Calculated properties

| Compound | Symmetry | Case | Theory | Remark | Result |
|---|---|---|---|---|---|
| ZnS | Cm | neutral S interstitial, 30-atom cell, Zn-rich | AM05 | doubtful: it includes the strain energy of another functional's geometry | formation energy E_f 4.0 eV |
| BAlN2 | Pmn21 | (010) surface, 10.1 Å film | RPBE | - | E_vac − E_CBM 4.5 eV |
| GaAlSb2 | R3m | (11-20) surface, 4.3 Å film | PBE+D3(BJ) | doubtful: it includes the strain energy of another functional's geometry | surface energy σ 0.6 J m-2 |
| HfGa2(001) surface | I41/amd, No. 141 | 18.9 Å film | GGA-PBEsol | - | surface energy σ 1.5 J m-2 |